DFT results

compound, symmetry, functional, remark, formation energy referenced to the Pnma phases of BiSF and SbSF [meV/atom]
Bi3SbS4F4, #6, PBEsol+D3(BJ), doubtful: it includes the strain energy of another functional's geometry, 1.788
BiSbS2F2, #31, PBEsol+D3(BJ), doubtful: it includes the strain energy of another functional's geometry, 4.172